At the r2SCAN level, CuAu-type IrNb (remark: not checked against measurements; the lattice has imaginary phonons at 295 K in one or more functionals) shows an open-sheet share of the Fermi surface area of 50 % and a contribution of closed hole sheets to the total Fermi surface area of 51 %. According to r2SCAN, CoSn-type InNi (remark: not checked against measurements) has an open-sheet share of the Fermi surface area of 99 % and a contribution of closed electron sheets to the total Fermi surface area of 1 %. At the r2SCAN level, InAg2Mg in #225 (remark: not checked against measurements; the lattice has imaginary phonons at 295 K in one or more functionals) shows an open-sheet share of the Fermi surface area of 91 % and a contribution of closed hole sheets to the total Fermi surface area of 8 %. According to r2SCAN, Nb in #229 (remark: not checked against measurements) has an open-sheet share of the Fermi surface area of 41 % and a contribution of closed hole sheets to the total Fermi surface area of 59 %. At the r2SCAN level, hcp Os (remark: not checked against measurements) shows an open-sheet share of the Fermi surface area of 45 %, a contribution of closed electron sheets to the total Fermi surface area of 51 % and a contribution of closed hole sheets to the total Fermi surface area of 4 %. At the r2SCAN level, InCd3 in #221 (remark: not checked against measurements; the lattice has imaginary phonons at 295 K in one or more functionals) shows a contribution of closed electron sheets to the total Fermi surface area of 77 %, an open-sheet share of the Fermi surface area of 20 % and a contribution of closed hole sheets to the total Fermi surface area of 3 %. At the r2SCAN level, D022 TaNi3 in I4/mmm (remark: not checked against measurements) shows an open-sheet share of the Fermi surface area of 92 % and a contribution of closed hole sheets to the total Fermi surface area of 8 %. At the r2SCAN level, In2PdLi in #225 (remark: not checked against measurements) shows an open-sheet share of the Fermi surface area of 91 %, a contribution of closed hole sheets to the total Fermi surface area of 6 % and a contribution of closed electron sheets to the total Fermi surface area of 3 %. According to r2SCAN, Al3Os2 in #139 (remark: not checked against measurements) has an open-sheet share of the Fermi surface area of 100 %. According to r2SCAN, Heusler AlScPd2 in #225 (remark: not checked against measurements; the lattice has imaginary phonons at 295 K in one or more functionals) has an open-sheet share of the Fermi surface area of 99 % and a contribution of closed hole sheets to the total Fermi surface area of 1 %. At the r2SCAN level, Ni2LiSi in #225 (remark: not checked against measurements) shows an open-sheet share of the Fermi surface area of 82 % and a contribution of closed hole sheets to the total Fermi surface area of 18 %. According to r2SCAN, Li2MgIn in Fm-3m (remark: not checked against measurements) has an open-sheet share of the Fermi surface area of 86 %, a contribution of closed hole sheets to the total Fermi surface area of 6 % and a contribution of closed electron sheets to the total Fermi surface area of 8 %. At the r2SCAN level, L21 Zn2AuAg (remark: not checked against measurements) shows an open-sheet share of the Fermi surface area of 86 % and a contribution of closed hole sheets to the total Fermi surface area of 14 %. At the r2SCAN level, NiAs-type BiNi (remark: not checked against measurements) shows an open-sheet share of the Fermi surface area of 61 %, a contribution of closed hole sheets to the total Fermi surface area of 14 % and a contribution of closed electron sheets to the total Fermi surface area of 24 %. According to r2SCAN, tetragonal W5Si3 (remark: not checked against measurements) has a contribution of closed hole sheets to the total Fermi surface area of 39 %, an open-sheet share of the Fermi surface area of 24 % and a contribution of closed electron sheets to the total Fermi surface area of 37 %. According to r2SCAN, CrB-type AlZr in #63 (remark: not checked against measurements) has an open-sheet share of the Fermi surface area of 75 % and a contribution of closed hole sheets to the total Fermi surface area of 24 %.